Calculated properties

[r2SCAN+rVV10] C₈H₉NOS (space group P1̄): calculated E_g (direct) = 3.756 eV